{"formula": "quartz (silica)", "sg": "P3_221, No. 154", "case": "(Mg(Si)–K(i)) defect complex, charge -1, atom: O with 1 Si at 1.55 Å, 1 Mg at 1.87 Å and 1 K at 2.82 Å, 1.9 Å from the defect", "xc": "PBEsol ΔSCF on r²SCAN geometries", "remark": "such values missed their lab check", "core-level O 1s binding-energy shift (relative to the perfect crystal) [eV]": -3.16}
{"formula": "a-InGaZnO (In:Ga:Zn = 4:2:3)", "case": "O atom (neighbours Ga at 1.98 Å (which has 6 O), In at 2.06 Å (5 O), In at 2.09 Å (5 O); 3.71 Å from the defect) at an O vacancy holding one H (charge +1; as H on metal; the missing O was bonded to 1 In, 1 Ga and 2 Zn; nearest metals Zn at 1.9 Å, Zn at 2.0 Å, Ga at 2.9 Å, Ga at 3.0 Å and In at 3.7 Å)", "xc": "HSE06 ΔSCF on r²SCAN geometries", "remark": "not checked against measurements; a learned potential made the glass; includes a lasting rearrangement of the glass; without the cell's charged background, about 0.2 eV higher per unit of positive charge", "core-level O 1s binding-energy shift (relative to its element's mean in the defect-free film) [eV]": -0.25}
{"formula": "In2O3 (amorphous)", "case": "O atom (neighbours In at 2.06 Å (which has 6 O), In at 2.11 Å (6 O), In at 2.17 Å (5 O)), defect-free, melt-quenched sample 3", "xc": "LAK ΔSCF on r²SCAN geometries", "remark": "not checked against measurements; a learned potential made the glass", "core-level O 1s binding-energy shift (relative to its element's mean in the defect-free film) [eV]": -0.48}
{"formula": "rutile tin dioxide", "sg": "P4_2/mnm, No. 136", "case": "Mg(Sn), charge -2, atom: O with 2 Sn at 1.99 to 2.01 Å and 1 Mg at 2.09 Å, 2.1 Å from the defect", "xc": "r²SCAN ΔSCF", "remark": "such values missed their lab check", "core-level O 1s binding-energy shift (relative to the perfect crystal) [eV]": -1.51, "initial-state part of the O 1s shift (relative to the perfect crystal) [eV]": -1.65, "final-state (screening) part of the O 1s shift (relative to the perfect crystal) [eV]": 0.14}
{"formula": "hexagonal lanthanum oxide", "sg": "P-3m1, No. 164", "case": "N(O), charge -1, on the O site with 4 La at 2.37 to 2.45 Å, atom: O with 6 La at 2.65 to 2.81 Å and 1 N at 3.24 Å, 3.2 Å from the defect", "xc": "r²SCAN ΔSCF", "remark": "such values missed their lab check", "core-level O 1s binding-energy shift (relative to the same site in the perfect crystal) [eV]": -0.13, "core-level O 1s binding-energy shift (relative to the mean over O's sites in the perfect crystal) [eV]": -0.39, "initial-state part of the O 1s shift (relative to the same site in the perfect crystal) [eV]": -0.13, "final-state (screening) part of the O 1s shift (relative to the same site in the perfect crystal) [eV]": 0.00}
{"formula": "a-InGaZnO (In:Ga:Zn = 2:1:3)", "case": "O atom (neighbours Zn at 1.85 Å (which has 3 O), Zn at 1.99 Å (4 O), In at 2.25 Å (6 O); 3.67 Å from the defect) at interstitial H (charge -1; as H on metal; nearest metals In at 1.8 Å, In at 2.5 Å, In at 2.9 Å, In at 3.2 Å and Zn at 3.3 Å)", "xc": "r²SCAN ΔSCF", "remark": "not checked against measurements; a learned potential made the glass; usually not the lowest form at this charge; without the cell's charged background, about 0.2 eV higher per unit of positive charge", "core-level O 1s binding-energy shift (relative to its element's mean in the defect-free film) [eV]": -0.36}
{"formula": "a-InGaZnO (In:Ga:Zn = 3:2:1)", "case": "hydroxyl's O at interstitial H (charge -1; with two electrons trapped on metals)", "xc": "LAK ΔSCF on r²SCAN geometries", "remark": "a learned potential made the glass; without the cell's charged background, about 0.2 eV higher per unit of positive charge; some sites may ionize in a larger cell; some sites include a lasting rearrangement of the glass; most sites are probably less stable than at charge +1", "core-level O 1s binding-energy shift (relative to its element's mean in the defect-free film, mean over 8 sites) [eV]": 1.09, "core-level O 1s binding-energy shift (relative to its element's mean in the defect-free film, lowest of 8 sites) [eV]": 0.54, "core-level O 1s binding-energy shift (relative to its element's mean in the defect-free film, highest of 8 sites) [eV]": 1.41}
{"formula": "adsorbate-free Cu (111) facet", "case": "O atom (in CO; bonded to C) of reacted tricarbonyl(1,3-cyclohexadiene)ruthenium (split into C8H8O2Ru (on Cu) and CO (on Cu)), surface coverage 1.14 nm⁻²", "xc": "RPBE ΔSCF on r²SCAN+rVV10 geometries", "remark": "not checked against measurements; other products may be lower", "core-level O 1s binding-energy shift (relative to O bonded to C in gaseous Ru(chd)(CO)3, after adding the adsorbate-free surface's work function) [eV]": -3.01}